First-principles data

DFT-HSE06 run on In₂SbBi [I-42d] finished: formation energy per atom = -0.1 eV/atom
DSH run on patrónite (vanadium tetrasulphide) finished: calculated min. direct gap = 1.765 eV; vs observed: band gap = 1.0 eV (approximate)